First-principles data

Task: estimate the r²SCAN+SOC result for a sulfur substitutional on boron (S_B) (site 2 of 3) in orthorhombic HfFeB4 (space group Cmmm) (1 of 16 replaced).
Answer: electronic DOS in a window of about ±0.4 eV centered on the Fermi energy 0.350 states/eV per atom

Task: estimate the PBEsol result for a fluorine substitutional on oxygen (F_O) (site 2 of 3) in monoclinic Pd4AgO8 (space group C2/m) (1 of 16 replaced).
Answer: electronic DOS in a window of about ±0.4 eV centered on the Fermi energy 0.392 states/eV per atom

Task: estimate the optB88-vdW+U result for hexagonal WMo2CrN4 (space group P-6m2).
Answer: electronic DOS in a window of about ±0.4 eV centered on the Fermi energy 0.532 states/eV per atom

Q: What does r2SCAN give for a neutral interstitial oxygen atom (O_i) in cubic RuPd7 (space group Fm-3m) (32-site supercell)?
A: The electronic DOS in a window of about ±0.4 eV centered on the Fermi energy is 1.479 states/eV per atom.

Q: What does HSE06 give for an oxygen substitutional on nitrogen (O_N) (site 3 of 3) in trigonal TaNbCN (space group P3m1) (1 of 12 replaced)?
A: The electronic DOS in a window of about ±0.4 eV centered on the Fermi energy is 0.288 states/eV per atom.

Task: estimate the r2SCAN result for hexagonal SrAu3Ag2 (space group P6/mmm).
Answer: electronic DOS in a window of about ±0.4 eV centered on the Fermi energy 0.369 states/eV per atom

Q: What does r2SCAN give for an antimony substitutional on phosphorus (Sb_P) in tetragonal FeCoPd2P2 (space group P-4m2) (1 of 8 replaced)?
A: The electronic DOS in a window of about ±0.4 eV centered on the Fermi energy is 0.583 states/eV per atom.

Q: What does rVV10 give for orthorhombic AgCu2BiSe4 (space group Fmm2)?
A: The electronic DOS in a window of about ±0.4 eV centered on the Fermi energy is 0.644 states/eV per atom.

Task: estimate the optB88-vdW result for Co3Si (space group P63/mmc).
Answer: electronic DOS in a window of about ±0.4 eV centered on the Fermi energy 1.290 states/eV per atom

Q: What does SOGGA11 give for a zirconium substitutional on tantalum (Zr_Ta) in orthorhombic TiTa2Mo (space group Immm) (1 of 18 replaced)?
A: The electronic DOS in a window of about ±0.4 eV centered on the Fermi energy is 1.182 states/eV per atom.

Task: estimate the HSE06 result for trigonal Pt3SeTe5 (space group P31m).
Answer: electronic DOS in a window of about ±0.4 eV centered on the Fermi energy 0.251 states/eV per atom

Q: What does r2SCAN give for a scandium substitutional on titanium (Sc_Ti) in tetragonal TiTa2W5 (space group I4/mmm) (1 of 4 replaced)?
A: The electronic DOS in a window of about ±0.4 eV centered on the Fermi energy is 0.859 states/eV per atom.

Q: What does WC give for an antimony substitutional on vanadium (Sb_V) in tetragonal MgV2O4 (space group I4_1/amd) (1 of 8 replaced)?
A: The electronic DOS in a window of about ±0.4 eV centered on the Fermi energy is 0.493 states/eV per atom, the degree of spin polarisation around EF is -4.46 %, the total magnetization of the cell is 2.089 Bohr magnetons and the largest single-site spin moment (m_max) is 1.849 Bohr magnetons.

Q: What does HSE06 give for a lutetium substitutional on scandium (Lu_Sc) (next to 2 In and 10 Sc) in cubic Sc7In (space group Fm-3m) (1 of 28 replaced) (remark: doubtful: the average over energy may be far from the value at the Fermi level itself, and can even change the other way)?
A: The electronic DOS in a window of about ±0.4 eV centered on the Fermi energy is 0.946 states/eV per atom.

Q: What does PBEsol give for an aluminum substitutional on magnesium (Al_Mg) in orthorhombic MgCu2O3 (space group Pmmn) (1 of 8 replaced)?
A: The electronic DOS in a window of about ±0.4 eV centered on the Fermi energy is 0.403 states/eV per atom.

Q: What does HSE06 give for a neutral La-on-Ca antisite in CaLa3Pt2 (space group Pmc21) (24-atom cell)?
A: The electronic DOS in a window of about ±0.4 eV centered on the Fermi energy is 0.774 states/eV per atom.

Q: What does LDA give for tetragonal TaMo2 (space group P4/mmm)?
A: The electronic DOS in a window of about ±0.4 eV centered on the Fermi energy is 0.533 states/eV per atom.

Task: estimate the r2SCAN result for tetragonal Mg2FePd9 (space group P4/mmm).
Answer: electronic DOS in a window of about ±0.4 eV centered on the Fermi energy 0.777 states/eV per atom, degree of spin polarisation around EF -19.91 % and largest single-site spin moment (m_max) 3.548 Bohr magnetons

Task: estimate the r2SCAN result for a neutral Mn vacancy in Mn2Au9Ag (space group P4/mmm) (24-atom cell) (remark: not the ground state).
Answer: electronic DOS in a window of about ±0.4 eV centered on the Fermi energy 0.339 states/eV per atom, degree of spin polarisation around EF -13.92 %, total magnetization of the cell 14.29 Bohr magnetons and largest single-site spin moment (m_max) 4.527 Bohr magnetons

Task: estimate the HISS result for monoclinic Ta3W3S6SbTe5 (space group Cm) (two widely spaced dopants).
Answer: electronic DOS in a window of about ±0.4 eV centered on the Fermi energy 0.352 states/eV per atom

Task: estimate the BEEF-vdW result for neutral antisite zinc on the platinum sublattice (Zn_Pt) in orthorhombic RhPt2Zn (space group Cmmm) (32-site supercell).
Answer: electronic DOS in a window of about ±0.4 eV centered on the Fermi energy 0.751 states/eV per atom

Task: estimate the r2SCAN result for WC-type NbN.
Answer: electronic DOS in a window of about ±0.4 eV centered on the Fermi energy 0.125 states/eV per atom

Task: estimate the r²SCAN+D3(BJ) result for neutral antisite molybdenum on the tantalum sublattice (Mo_Ta) (site 2 of 3) in rhombohedral Ta3MoS7Se (space group R3m) (36-site supercell).
Answer: electronic DOS in a window of about ±0.4 eV centered on the Fermi energy 0.474 states/eV per atom

Q: What does r²SCAN+SOC give for Mg substituting for Zn (next to 3 Pt and 5 Zn) in Ca3Pt4Zn7 (space group P-1) (1 in 14)?
A: The electronic DOS in a window of about ±0.4 eV centered on the Fermi energy is 0.368 states/eV per atom.

Task: estimate the r2SCAN result for a cadmium substitutional on silver (Cd_Ag) (site 3 of 3) in trigonal CoAg (space group P-3m1) (dopant: Cd, 16.7%).
Answer: electronic DOS in a window of about ±0.4 eV centered on the Fermi energy 0.686 states/eV per atom, degree of spin polarisation around EF -63.32 %, total magnetization of the cell 11.63 Bohr magnetons and largest single-site spin moment (m_max) 2.113 Bohr magnetons

Task: estimate the PBEsol result for an antimony substitutional on ruthenium (Sb_Ru) in hexagonal Ti4RuAlN2 (space group P-6m2) (1 of 4 replaced).
Answer: electronic DOS in a window of about ±0.4 eV centered on the Fermi energy 0.521 states/eV per atom

Q: What does WC give for a germanium substitutional on gallium (Ge_Ga) in tetragonal Zn2Ga (space group I4/mmm) (1 of 9 replaced) (remark: doubtful: the cells may differ in a second way, such as a distortion that only some of them made, so their differences needn't come from the stated change)?
A: The electronic DOS in a window of about ±0.4 eV centered on the Fermi energy is 0.255 states/eV per atom.

Q: What does r2SCAN give for a neutral missing ruthenium atom (V_Ru) in tetragonal RuCo2NiAl4 (space group P4/mmm) (32-site supercell)?
A: The electronic DOS in a window of about ±0.4 eV centered on the Fermi energy is 0.479 states/eV per atom.

Task: estimate the r²SCAN+rVV10 result for a manganese substitutional on zirconium (Mn_Zr) in hexagonal Zr3Ti3Sn2Si (space group P-62m) (1 of 9 replaced).
Answer: electronic DOS in a window of about ±0.4 eV centered on the Fermi energy 0.565 states/eV per atom, degree of spin polarisation around EF 6.79 %, total magnetization of the cell 2.571 Bohr magnetons and largest single-site spin moment (m_max) 3.972 Bohr magnetons

Q: What does PBEsol give for a neutral missing titanium atom (V_Ti) in trigonal Hf2TiCN2 (space group P-3m1) (24-site supercell)?
A: The electronic DOS in a window of about ±0.4 eV centered on the Fermi energy is 0.209 states/eV per atom.

Task: estimate the OFR2 result for a neutral missing silicon atom (V_Si) in tetragonal Mg2IrSi2 (space group P4/mbm) (40-site supercell).
Answer: electronic DOS in a window of about ±0.4 eV centered on the Fermi energy 0.244 states/eV per atom

Task: estimate the PBEsol result for W substituting for Ti in Ti2Pt9In (space group P4/mmm) (1 in 4).
Answer: electronic DOS in a window of about ±0.4 eV centered on the Fermi energy 0.538 states/eV per atom